Computed values

[r2SCAN] Sc3ZrNi4 (R-3m): dip position in the reflection spectrum = 610 nm, reflectance at the local minimum of the reflection spectrum = 36 %
[r2SCAN] MnCo (Imma): dip position in the reflection spectrum = 580 nm, reflectance at the local minimum of the reflection spectrum = 46 %
[r2SCAN] Sc4Pt2Au (R-3m): dip position in the reflection spectrum = 440 nm, reflectance at the local minimum of the reflection spectrum = 24 %
[r2SCAN] RhZn3Ga (P2_13): dip position in the reflection spectrum = 560 nm, reflectance at the local minimum of the reflection spectrum = 53 %
[r2SCAN] ScAlGe (Pnma): dip position in the reflection spectrum = 560 nm, reflectance at the local minimum of the reflection spectrum = 51 %
[r2SCAN] Ra2ScIrO6 (Fm-3m): dip position in the reflection spectrum = 430 nm, reflectance at the local minimum of the reflection spectrum = 10 %
[r2SCAN] ErCoGe2 (Cmcm): dip position in the reflection spectrum = 520 nm, reflectance at the local minimum of the reflection spectrum = 37 %
[r2SCAN] Ti2MoSi6 (C222): dip position in the reflection spectrum = 660 nm, reflectance at the local minimum of the reflection spectrum = 44 %
[r2SCAN] La4Os6O19 (I23): dip position in the reflection spectrum = 650 nm, reflectance at the local minimum of the reflection spectrum = 16 %
[r2SCAN] Ba3Zn4In2 (C2/m): dip position in the reflection spectrum = 410 nm, reflectance at the local minimum of the reflection spectrum = 42 %
[r²SCAN+rVV10] LiC12 (P6/mmm): dip position in the reflection spectrum = 510 nm, reflectance at the local minimum of the reflection spectrum = 13 %
[r²SCAN+rVV10] In2BiTe (R-3m): dip position in the reflection spectrum = 460 nm, reflectance at the local minimum of the reflection spectrum = 59 %
[r2SCAN] Zr2FeCu (Fm-3m): dip position in the reflection spectrum = 480 nm, reflectance at the local minimum of the reflection spectrum = 44 %
[r2SCAN] ZrNiZn2 (F-43m): dip position in the reflection spectrum = 520 nm, reflectance at the local minimum of the reflection spectrum = 41 %
[r2SCAN] ScHfCu4 (F-43m): dip position in the reflection spectrum = 400 nm, reflectance at the local minimum of the reflection spectrum = 44 %
[r2SCAN] WP2 (C2/m): dip position in the reflection spectrum = 710 nm, reflectance at the local minimum of the reflection spectrum = 40 %
[r2SCAN] TaAgAu4 (P4/mmm): dip position in the reflection spectrum = 460 nm, reflectance at the local minimum of the reflection spectrum = 46 %
[r²SCAN+rVV10] Rb3Pb2CeS6 (C2/m): dip position in the reflection spectrum = 510 nm, reflectance at the local minimum of the reflection spectrum = 15 %
[r2SCAN] Sc6Zn5 (Immm): dip position in the reflection spectrum = 610 nm, reflectance at the local minimum of the reflection spectrum = 44 %
[r2SCAN] Hf2PdAl (P4/nmm): dip position in the reflection spectrum = 390 nm, reflectance at the local minimum of the reflection spectrum = 40 %
[r2SCAN] Sc2RhGe2 (P4/mbm): dip position in the reflection spectrum = 530 nm, reflectance at the local minimum of the reflection spectrum = 45 %
[r2SCAN] LaPdAlSi2 (I-4m2): dip position in the reflection spectrum = 570 nm, reflectance at the local minimum of the reflection spectrum = 45 %
[r2SCAN] Zn3Ga2Al3 (Immm): dip position in the reflection spectrum = 720 nm, reflectance at the local minimum of the reflection spectrum = 81 %
[r2SCAN] NaLi5Sn4 (R3m): dip position in the reflection spectrum = 650 nm, reflectance at the local minimum of the reflection spectrum = 39 %